Calculated properties

Cleavage on the (211) plane of CoAl in Pm-3m (cut between atomic planes 1.15 Å apart, with Co and Al outermost on both sides) was studied in r²SCAN (remark: alternating moments, which are left out, would lower it), where its normal traction T_n at rigid opening δ = 0.15 Å equals 20.8 GPa, its normal traction T_n at rigid opening δ = 0.3 Å equals 32.5 GPa, its normal traction T_n at rigid opening δ = 0.45 Å equals 38.0 GPa, its normal traction T_n at rigid opening δ = 0.6 Å equals 39.4 GPa, its normal traction T_n at rigid opening δ = 0.8 Å equals 37.6 GPa and its normal traction T_n at rigid opening δ = 1.05 Å equals 31.8 GPa.
Cleavage on the (101) plane of CuAl2 in I4/mcm (C16 structure, cut between atomic planes 1.20 Å apart, with Al outermost on both sides) was studied in r²SCAN, where its normal traction T_n at rigid opening δ = 0.15 Å equals 9.33 GPa, its normal traction T_n at rigid opening δ = 0.3 Å equals 14.3 GPa, its normal traction T_n at rigid opening δ = 0.45 Å equals 16.6 GPa, its normal traction T_n at rigid opening δ = 0.55 Å equals 17.0 GPa, its normal traction T_n at rigid opening δ = 0.6 Å equals 16.9 GPa and its normal traction T_n at rigid opening δ = 0.8 Å equals 15.5 GPa.
Within r²SCAN, cleavage fracture on (311) planes in cubic metallic rhodium (Rh) in Fm-3m, cubic (cut across the 1.15 Å interlayer gap) (remark: r2SCAN probably overstates the clean faces' magnetism) is found to have a normal traction T_n at rigid opening δ = 0.15 Å of 19.4 GPa, a normal traction T_n at rigid opening δ = 0.3 Å of 29.1 GPa, a normal traction T_n at rigid opening δ = 0.45 Å of 32.7 GPa, a normal traction T_n at rigid opening δ = 0.54 Å of 33.2 GPa, a normal traction T_n at rigid opening δ = 0.6 Å of 33.0 GPa and a normal traction T_n at rigid opening δ = 0.8 Å of 31.2 GPa.
Within r²SCAN, cleavage on the (111) plane of FeAl in Pm-3m (cut between atomic planes 0.82 Å apart, with Fe outermost on one side and Al on the other) (remark: a lower, probably false magnetic state was set aside) is found to have a normal traction T_n at rigid opening δ = 0.15 Å of 20.4 GPa, a normal traction T_n at rigid opening δ = 0.3 Å of 31.9 GPa, a normal traction T_n at rigid opening δ = 0.45 Å of 37.6 GPa, a normal traction T_n at rigid opening δ = 0.6 Å of 39.6 GPa, a normal traction T_n at rigid opening δ = 0.65 Å of 39.8 GPa and a normal traction T_n at rigid opening δ = 0.8 Å of 38.8 GPa.
Cleavage fracture on (111) planes in cubic Be1 Cu1 in Pm-3m, cubic (interlayer spacing 0.77 Å at the cut, Cu termination on one face and Be on the other) was studied in r²SCAN, where its normal traction T_n at rigid opening δ = 1.4 Å equals 19.1 GPa, its normal traction T_n at rigid opening δ = 1.9 Å equals 11.7 GPa, its normal traction T_n at rigid opening δ = 2.6 Å equals 5.21 GPa and its normal traction T_n at rigid opening δ = 3.6 Å equals 1.48 GPa.
Cleavage through a sheet of Cl on N sites in the (10-10) plane of TaN in P-6m2 (WC-type structure, 2.95 Cl per nm² or 1 per 4 primitive cells of the plane, neutral cell, cut between atomic planes 1.70 Å apart, with N outermost on one side and Ta on the other) was studied in r²SCAN (remark: r2SCAN probably overstates the clean faces' magnetism), where its normal traction T_n at rigid opening δ = 0.25 Å equals 41.3 GPa, its normal traction T_n at rigid opening δ = 0.45 Å equals 50.3 GPa, its normal traction T_n at rigid opening δ = 0.65 Å equals 46.8 GPa, its normal traction T_n at rigid opening δ = 0.9 Å equals 33.4 GPa, its normal traction T_n at rigid opening δ = 1.4 Å equals 3.70 GPa and its normal traction T_n at rigid opening δ = 2.2 Å equals 0.32 GPa.
Cleavage fracture on (111) planes in cubic hafnium(III) nitride (HfN) in Fm-3m, cubic (interlayer spacing 1.31 Å at the cut, N termination on one face and Hf on the other) was studied in r²SCAN (remark: r2SCAN probably overstates the clean faces' magnetism), where its normal traction T_n at rigid opening δ = 0.15 Å equals 24.5 GPa, its normal traction T_n at rigid opening δ = 0.3 Å equals 40.9 GPa, its normal traction T_n at rigid opening δ = 0.45 Å equals 50.7 GPa, its normal traction T_n at rigid opening δ = 0.6 Å equals 55.4 GPa, its normal traction T_n at rigid opening δ = 0.72 Å equals 56.5 GPa and its normal traction T_n at rigid opening δ = 0.8 Å equals 56.2 GPa.
Within r²SCAN+rVV10, cleavage fracture on (10-10) planes in trigonal zirconium disulphide (ZrS2) in P-3m1, trigonal (1T, interplanar spacing at the cut 1.06 Å, S outermost on both halves) is found to have a normal traction T_n at rigid opening δ = 0.15 Å of 8.30 GPa, a normal traction T_n at rigid opening δ = 0.3 Å of 12.7 GPa, a normal traction T_n at rigid opening δ = 0.45 Å of 14.4 GPa, a normal traction T_n at rigid opening δ = 0.53 Å of 14.6 GPa, a normal traction T_n at rigid opening δ = 0.6 Å of 14.5 GPa and a normal traction T_n at rigid opening δ = 0.8 Å of 13.1 GPa.
Cleavage on the (10-10) plane of InN in P63mc (wurtzite structure, cut between atomic planes 2.05 Å apart, with In and N outermost on both sides) was studied in r²SCAN, where its normal traction T_n at rigid opening δ = 1.4 Å equals 11.3 GPa, its normal traction T_n at rigid opening δ = 1.9 Å equals 5.71 GPa, its normal traction T_n at rigid opening δ = 2.6 Å equals 2.10 GPa and its normal traction T_n at rigid opening δ = 3.6 Å equals 0.54 GPa.
Cleavage fracture on (10-10) planes in hexagonal elemental cadmium (Cd) in P6_3/mmc, hexagonal (cut across the 1.71 Å interlayer gap) was studied in r²SCAN, where its normal traction T_n at rigid opening δ = 0.15 Å equals 5.47 GPa, its normal traction T_n at rigid opening δ = 0.3 Å equals 8.34 GPa, its normal traction T_n at rigid opening δ = 0.45 Å equals 9.43 GPa, its normal traction T_n at rigid opening δ = 0.51 Å equals 9.52 GPa, its normal traction T_n at rigid opening δ = 0.6 Å equals 9.37 GPa and its normal traction T_n at rigid opening δ = 0.8 Å equals 8.30 GPa.
Cleavage fracture on a (111) plane decorated with Ru_Cu substitutional defects in cubic copper (Cu) in Fm-3m, cubic (Γ_Ru = 18.09 nm⁻² (1 per primitive 2D cell), cell charge q = 0, cleaved between atomic planes spaced by 2.06 Å) was studied in r²SCAN, where its normal traction T_n at rigid opening δ = 0.25 Å equals 23.1 GPa, its normal traction T_n at rigid opening δ = 0.45 Å equals 27.5 GPa, its normal traction T_n at rigid opening δ = 0.65 Å equals 26.1 GPa, its normal traction T_n at rigid opening δ = 0.9 Å equals 21.3 GPa, its normal traction T_n at rigid opening δ = 1.4 Å equals 11.9 GPa and its normal traction T_n at rigid opening δ = 2.2 Å equals 4.25 GPa.
Within r²SCAN, cleavage fracture on (10-10) planes in hexagonal gallium monophosphide (GaP) in P6_3mc, hexagonal (wurtzite-type, cleavage plane between layers spaced 2.22 Å apart, exposing gallium and phosphorus on each face) is found to have a normal traction T_n at rigid opening δ = 0.15 Å of 10.6 GPa, a normal traction T_n at rigid opening δ = 0.3 Å of 16.1 GPa, a normal traction T_n at rigid opening δ = 0.45 Å of 18.3 GPa, a normal traction T_n at rigid opening δ = 0.55 Å of 18.6 GPa, a normal traction T_n at rigid opening δ = 0.6 Å of 18.5 GPa and a normal traction T_n at rigid opening δ = 0.8 Å of 17.0 GPa.
Cleavage fracture on (10-10) planes in hexagonal molybdenum monophosphide (MoP) in P-6m2, hexagonal (WC prototype, cleavage through the 1.87 Å interlayer gap, complementary P and Mo terminations) was studied in r²SCAN (remark: r2SCAN probably overstates the clean faces' magnetism), where its normal traction T_n at rigid opening δ = 0.15 Å equals 21.8 GPa, its normal traction T_n at rigid opening δ = 0.3 Å equals 33.7 GPa, its normal traction T_n at rigid opening δ = 0.45 Å equals 38.5 GPa, its normal traction T_n at rigid opening δ = 0.54 Å equals 39.2 GPa, its normal traction T_n at rigid opening δ = 0.6 Å equals 38.9 GPa and its normal traction T_n at rigid opening δ = 0.8 Å equals 35.6 GPa.